Calculations on MgPdTe (F-43m) with PBEsol yield a bulk modulus of 86 GPa.
With HSE06 with spin-orbit coupling, we obtain for Cu$_{2}$BeGeS$_{4}$ (I$\bar{4}$2m, #121) a calculated band gap of 1.54 eV.
With HSE06, we obtain for La$_{8}$Pd$_{9}$Se$_{12}$ (I$\bar{4}$2d, #122) a calculated band gap of 1.96 eV.
With PBEsol, we obtain for PtCuAl$_{2}$ (Fm$\bar{3}$m, #225) a formation energy of -0.65 eV/atom.
Calculations on TlAlW$_{2}$O$_{8}$ (P$\bar{3}$m1, #164) with r2SCAN yield a density of 6.07 g/cm³, an energy above competing phases of 18 meV/atom and a cohesive energy of 6.06 eV/atom.
Calculations on the (010) surface of TaMoO4 (Cmmm) with r2SCAN+U yield a surface energy of 0.89 J/m2.
With HSEsol, we obtain for Ca$_{3}$Hf$_{2}$O$_{7}$ (Cmc2$_{1}$, #36) a calculated band gap of 6.12 eV.
With r2SCAN, we obtain for the (310) surface of Nb35WN18 (Cm) a surface energy of 2.80 J/m2.